DFT results

Calculations on monoclinic Mg₄Ag₂Ga₅ [P2/m] with r2SCAN yield an energy of formation of -0.12 eV per atom.

Calculations on trigonal PbFePuO₆ [P3̄1c] with r2SCAN+U yield an energy of formation of -1.97 eV per atom.

With r2SCAN, we obtain for cubic Ba₂ThTcO₆ [Fm3̄m] an energy of formation of -3.00 eV per atom.

With r2SCAN+rVV10, we obtain for Tl2PdICl3 [Amm2] an energy of formation of -0.89 eV per atom.